First-principles data

* trigonal Hf₂VSe₄Te₂ (P3m1, no. 156): LDA (remark: doubtful: it includes the strain energy of another functional's geometry) formation enthalpy -0.92 eV atom⁻¹
* tetragonal ZrGa₂Ge (I4/mmm, no. 139): rev-vdW-DF2 formation enthalpy -0.43 eV atom⁻¹
* rhombohedral BaCaPBr (R3̄m, no. 166): PET-OMat-S (machine-learned potential) (remark: doubtful: it relaxed to a cell whose proportions differ from the given one's by over 8%) formation enthalpy -1.57 eV atom⁻¹
* hexagonal CsLiSe (P6̄m2, no. 187): r2SCAN+D3(BJ) (remark: doubtful: it includes the strain energy of another functional's geometry) formation enthalpy -1.34 eV atom⁻¹
* Mg2NiAg (P4/mmm): SevenNet-0 (machine-learned potential) formation enthalpy -0.23 eV atom⁻¹
* orthorhombic Hf₆CuAg₅ (Cmm2, no. 35): PET-OMat-S (machine-learned potential) formation enthalpy -0.14 eV atom⁻¹
* tetragonal Tl₃BiTe₄ (I4/mmm, no. 139): LDA formation enthalpy -0.19 eV atom⁻¹
* InGaTe2 (P3m1): rVV10 formation enthalpy -0.29 eV atom⁻¹